Calculated properties

A surface Si atom (bonded to O and 2 N, and to O of the adsorbate; 1.1 Å below the adsorbate-free surface's top heavy atom) beside adsorbed atomic O on β-Si3N4(0001) with 6.0 OH and 6.0 NH per nm² (coverage 0.67 per nm²) was studied in HSE06 ΔSCF on r2SCAN+rVV10 geometries (remark: its lab check passed, but had no case like this; the surface is metastable, as it has a lower form; a bond of the surface opens), where its Si 2p3/2 BE (vs. E_vac of the adsorbate-free surface, one-point calibration to experiment) equals 108.00 eV and its ΔBE(Si 2p3/2) vs. the substrate peak equals 0.86 eV.